1. SnCo4Mn4Ti4Ge3 in P-43m, #215: PBEsol shear modulus (Hill average) 115.4 GPa, Young's modulus (Hill average) 293.9 GPa, highest zone-centre vibration of the computed cell 331.4 cm⁻¹, energy of mixing from TiMnCoGe and TiMnCoSn in the F-43m structure 14.76 meV/atom, Poisson's ratio (Hill average) 0.273, longitudinal speed of sound in a polycrystal 6.663 km/s
2. FeIr4Zn, (110) film, about 8 Å thick: PBEsol (remark: not the ground state) work function 5.27 eV
3. ZrTi2Sn2Se10 in C2/m, sheet, 1 layer: HSE06+D3(BJ) ionization energy 6.06 eV
4. Pt3SnSe8 in P2/m, #10: r2SCAN+D3(BJ) lattice constant a 6.482 Å, lattice constant b 3.746 Å, lattice constant c 11.14 Å
5. perovskite RuYO3, (0 0 1) surface plane, 5.1 Å film: PBEsol surface energy 1.66 J/m²
6. CuSr2O2Cl in R-3m, #166, S_O, 1 in 8: SevenNet-l3i5+D3(BJ) (machine-learned potential) substitution energy 2.34 eV
7. In8N4P2SbAs in P1, #1: SOGGA (remark: doubtful: it includes the strain energy of another functional's geometry) formation energy 0.18 eV per atom
8. Ir2HfSc in I4/mmm, #139: HSE06 density of states within about 0.2 eV of the Fermi level 0.279 states/eV per atom, mean Fermi velocity 7.455 10⁵ m/s
9. Ta2Ni3Ge in P63/mmc, (10-10) surface, 4.2 Å film: PBEsol work function 4.30 eV
10. IrMn2N in P-6m2, #187, (11-20) surface plane, 6.6 Å film: HSE06 calculated band gap 0.00 eV
11. Ta2Hf3Se10 in C2/m, #12, free-standing 2D crystal, 2 layers: rVV10 work function 5.28 eV
12. InAgSe2O8 in C2/m, #12, neutral Se_i, 36-atom cell: HSE06 largest shift of a host atom 1.266 Å
13. Ti2ZrMoSe7Te in Pm: LDA (remark: doubtful: it includes the strain energy of another functional's geometry) energy of mixing from Ti2Zr2Se7Te and Ti2Mo2Se7Te in the Pm structure 34.46 meV/atom
14. CuYCaTe3 in Cmcm, #63: mBEEF calculated widest gap near the Fermi level 0.922 eV, calculated gap between filled and empty levels 0.922 eV
15. Ru4IrCo9 in P3m1: MACE-MPA-0 (machine-learned potential) bulk modulus 232 GPa
16. Zn2HgS3 in R3m, #160, (11-20) surface plane, 7.8 Å film: WC (remark: doubtful: it includes the strain energy of another functional's geometry) surface energy 0.38 J/m²
17. CoBa2N2 in I4/mmm, #139, (0 0 1) surface plane, 12.7 Å film: PBEsol magnetic moment 0.20 μB per atom
18. V2Ta4C3 in P3m1, #156, neutral v_V (site 1 of 2), 36-atom cell, from the pure elements: HSE06 (remark: doubtful: it includes the strain energy of another functional's geometry) formation energy 5.14 eV
19. Hf5Si4 in P4_12_12, #92, Zr_Hf (6-fold site), 1 in 20: PET-MAD-S 1.6 (machine-learned potential) substitution energy -0.10 eV
20. In4GeS3 in Pmmn, #59, (1 0 0) surface plane, 13.9 Å film: HSE06 (remark: doubtful: this k-mesh is coarse for a metal) work function 3.78 eV
21. MgZr2Pt, (110) film, about 12 Å thick, with In for the outermost Mg: r2SCAN work function 3.99 eV
22. Pd5La2Si2 in P4/mmm, #123, neutral V_La (12-fold site), 36-atom cell, from the pure elements: HSE06 (remark: doubtful: it includes the strain energy of another functional's geometry) formation energy 4.35 eV
23. Ga2La3Ge4, (001) slab, about 8 Å thick (on the ordered crystal's own axes), with In for the outermost Ga: GAM work function 3.92 eV
24. Ga2Hg3ZnV2 in Fmmm, #69: PET-OMat-S (machine-learned potential) bulk modulus 88 GPa
25. wolframite-type scandium tantalate in P2/c, #13, Au_Sc, 1 in 4: HSE06 lattice constant a 4.800 Å, lattice constant b 5.725 Å, lattice constant c 5.136 Å, mean distance from the doped site to its 6 nearest neighbours 2.166 Å, change in volume per atom 1.231 %
26. Li6P2Te7Se in Pm: PBEsol (remark: doubtful: the cell and its end members may not have kept one structure) energy of mixing from Li3PSe4 and Li3PTe4 in the Pmn21 structure 3.598 meV/atom
27. Rh2La in P6_3/mmc, #194, (10-10) surface plane, 13.9 Å film: MS-B86bl (remark: doubtful: it includes the strain energy of another functional's geometry) surface energy 1.44 J/m²
28. UNa2I6 in R-3, #148, free-standing 2D crystal, 1 layer: r2SCAN+SOC electron affinity 5.38 eV
29. SrGe2I6, neutral Ge-on-I antisite (next to 1 Ge and 2 Sr) in a sheet, 27-atom cell: r2SCAN net spin moment of the cell 3 μB, largest spin moment on one atom 0.848 μB
30. Al8Fe4U in C2/m, #12, neutral H_i, 26-atom cell, from the pure elements: SevenNet-0 (machine-learned potential) formation energy -0.23 eV
31. SnZr2S6 in P-3m1, #164, neutral Sn_i, 36-atom cell: mTASK calculated widest gap near the Fermi level 0.986 eV, calculated gap between filled and empty levels 0.000 eV
32. Ti4Hf2SiGeO16 in Immm, #71: SevenNet-0 (machine-learned potential) shear modulus (Hill average) 101.8 GPa, Young's modulus (Hill average) 261.7 GPa, highest zone-centre vibration of the computed cell 781.4 cm⁻¹, Poisson's ratio (Hill average) 0.285, longitudinal speed of sound in a polycrystal 7.631 km/s, transverse speed of sound in a polycrystal 4.185 km/s